DFT results

| compound | symmetry | method | remark | mixing energy relative to GaAl2B2N5 and GaAl2B2P5 in the Imm2 structure [meV atom⁻¹] |
|---|---|---|---|---|
| Al2GaB2P4N | #44 | TM | doubtful: it includes the strain energy of another functional's geometry | 129.1 |